[Au(SO$_4$)(OH)(H$_2$O)$_2$] (solvent: water), square planar, singlet, ligand bound by 1 sulfuryl O; ligand, in any protonation state: sulfate
functional: ωB97M-V/SMD//B3LYP-D4 with no outer waters
IAO net charge q(Au): 1.50 e
sum of IAO partial charges over the atoms of the SO$_4$ ligand: -1.43 e
IAO group charge averaged over the water ligands: 0.19 e
IAO partial charge of the OH ligand: -0.46 e
charge of the most positive hydrogen atom in the intrinsic atomic orbital basis: 0.466 e

clean Co(0001), C atom (bonded to 3 H and N; one of 2 alike) of intact adsorbed HNMe2, surface concentration Γ = 1.19 nm⁻²
functional: RPBE ΔSCF on r2SCAN+rVV10 geometries
remark: not checked against measurements
core-level C 1s binding-energy shift (relative to C bonded to 3 H and N in gaseous HNMe2, after adding the adsorbate-free surface's work function): -0.86 eV

beta-silicon nitride (P6$_3$/m), vanadium replacing silicon, charge -1, spin 1, about Cs symmetry, nucleus: Si with 4 N at 1.67 to 1.75 Å, 2.96 Å from the atom with the most spin, mean of 2 alike
functional: r2SCAN on HSE06 geometries
remark: the isotropic part lacks core polarization
isotropic ²⁹Si hyperfine parameter A$_{iso}$: -13.0 MHz
²⁹Si dipolar hyperfine coupling T (A∥ = a$_{iso}$ + 2T): -0.81 MHz

CH$_3$CH$_2$I(ads) → CH$_2$CH$_2$I(ads) + H(ads) on Ir(111) at a CO precoverage of 7.8 nm⁻², cell cross-section 1.03 nm^2
functional: optB88-vdW//rev-vdW-DF2
remark: not checked against measurements; the layer rearranges into a higher form than its reference, and a lower one may exist
reaction energy for separately adsorbed reactants and products: 0.74 eV

Al$_7$BN$_8$ (Cm), platinum at an interstitial site, chemically ordered alloy
functional: DD-RSH-CAM
remark: a lower state may be missing; this method missed its lab check on levels
zero-phonon line (ZPL) for electron capture at q = +1: 3.98 eV
reorganization energy for electron capture by the q = +1 defect: 0.92 eV
mean phonon energy ħω for electron capture at q = +1: 82 meV
Huang–Rhys factor S (lower bound, electron capture, q = +1): 11.3
classical barrier height E$_b$ for radiationless electron capture at defect charge +1: 2.53 eV
emission peak energy for radiative electron capture in charge state +1: 3.06 eV

gallium zinc oxide (amorphous, 1 Ga per 1 Zn), O atom (neighbours Zn at 1.88 Å (which has 4 O), Zn at 1.96 Å (4 O), Zn at 1.97 Å (4 O), Zn at 2.04 Å (3 O); 3.03 Å from the defect) at interstitial H (charge -1; as H on metal; nearest metals Zn at 1.6 Å, Ga at 2.1 Å, Ga at 2.4 Å, Zn at 3.0 Å and Zn at 3.1 Å)
functional: r2SCAN ΔSCF
remark: not checked against measurements; a learned potential made the glass; usually not the lowest form at this charge; without the cell's charged background, about 0.2 eV higher per unit of positive charge
O 1s chemical shift in binding energy, referenced to the average of all O sites in the defect-free film: -0.42 eV

gas-phase dissociative electron attachment e⁻ + LaCl2(NHtBu) → LaCl2⁻ + NHtBu
functional: ωB97M-V//ωB97X-D3(BJ)
remark: not checked against measurements
thermochemical threshold at 0 K: 2.81 eV

elementary step H$_2$O* → OH* + H* on F-covered Mo(321) with 10.8 preadsorbed F atoms per nm², cell cross-section 1.11 nm^2
functional: harmonic transition-state theory on r2SCAN+rVV10//rev-vdW-DF2
remark: the same calculation in rev-vdW-DF2 missed its lab check on clean surfaces' barriers; the barrier may be too high, as the path starts above the reactants' lowest state; the layer rearranges into a higher form than its reference, and a lower one may exist
log10 of the forward rate coefficient in s⁻¹ at 200 °C: 4.9
log10 of the forward rate coefficient in s⁻¹ at 300 °C: 6.1
log10 of the forward rate coefficient in s⁻¹ at 400 °C: 7.0
log10 of the site-normalized backward rate constant in s⁻¹ at unit coverages, 300 °C: -1.2
log10(reaction probability per collision from the gas) at 300 °C, site blocking by the layer ignored: -4.4

amorphous In-Ga-Zn oxide (In:Ga:Zn = 2:3:1), Ga atom (bonded to 4 O; 2.75 Å from the defect) at an O vacancy (charge +2; the missing O was bonded to 2 In, 1 Ga and 1 Zn; nearest metals In at 2.3 Å, In at 2.6 Å, Zn at 2.7 Å, Ga at 2.7 Å and In at 3.4 Å)
functional: LAK on r2SCAN geometries
remark: such values missed their lab check; a learned potential made the glass
⁷¹Ga NMR quadrupolar coupling parameter C_Q: 24.2 MHz

gaseous Rh(PH2)Cl2
functional: ωB97M-V//ωB97X-D3(BJ)
remark: the singlet is spin-contaminated, so the true gap may be twice this
singlet–triplet splitting E(S) − E(T): 15.2 kJ mol⁻¹

4H-silicon carbide, boron–beryllium defect pair (B$_\text{C}$–Be$_\text{Si}$), 4H polytype, charge -1, on the C site with 4 Si at 1.89 Å and the Si site with 4 C at 1.89 to 1.90 Å, atom: Be with 3 C at 1.80 Å, part of the defect
functional: r2SCAN
ground-state Bader charge of Be: 1.62 e

adsorbate-free β-phase Ga$_2$O$_3$(010), ordered monolayer of the alcohol C4H10O (R-OH → RO* + H*, R = butyl, H* on a surface anion)
functional: r2SCAN+rVV10 on rev-vdW-DF2 geometries
remark: not checked against measurements; the uncoated surface has a lower, rebuilt form; a small difference, which magnifies errors; at one density or more, includes a rearrangement of the surface
ΔE$_{rxn}$ per additional molecule for a coverage change from 1.46 to 2.91 nm⁻² (exothermic if negative): -2.1 eV
ΔE$_{rxn}$ per additional molecule for a coverage change from 2.91 to 4.37 nm⁻² (exothermic if negative): -1.8 eV

a regular Hf-O bond near the interface of orthorhombic Hf0.5Zr0.5O2(100) on amorphous Al2O3, 0.0 Å into the amorphous Al2O3 from interface 1, total charge 0, reaction: among the atoms of Hf-O + H2O, a step that breaks Al-O, Al-O, Al-O and O-H and forms Zr-O, Hf-O, Al-O, Al-O, Al-O and O-H
functional: HSE06
remark: one path at one site in one model; not checked against measurements
energy change of the reaction (products minus reactants): 0.03 eV

a free-standing (001) film of 6 cation layers cut from monoclinic (P21/c) ZrO2, 2×1 cell, bare, doped with 1 Al for Zr and 1 interstitial H per 54 Å² cell, dopants in the outermost cation layer
functional: r2SCAN+rVV10
remark: not checked against measurements; includes a lasting rearrangement of the host
average ECN of Al: 4.0
average bond length around aluminum: 1.779 Å
mean net atomic charge of Al from Bader analysis: 2.47 e
closest Al···H contact distance: 2.36 Å
mean bond-vector change far from the dopant atoms: 0.03 Å

Fe4 cluster on defective freestanding 1L-MoS$_2$, with 1 of every 16 top-face S atoms missing
functional: r2SCAN+rVV10
remark: this method missed its lab check; reactions weren't searched for, so a lower one may exist
energy of the surface-bond-breaking configuration relative to the lowest-energy intact configuration: -1.22 eV

zinc blende gallium phosphide (F$\bar{4}$3m), mercury replacing gallium, charge state -1
functional: r2SCAN
average net Bader charge of 4 phosphorus atoms at a distance of 2.5 Å from the defect centre: -0.70 e
average net Bader charge of 12 gallium atoms at a distance of 3.9 Å from the defect centre: 0.80 e